Simulation summary

compound; space group; functional; nearest-neighbour Y–O distance [angstrom]; nearest-neighbour Y–F distance [angstrom]
YOF (yttrium oxyfluoride); Pbca, no. 61; r²SCAN; 2.24; 2.35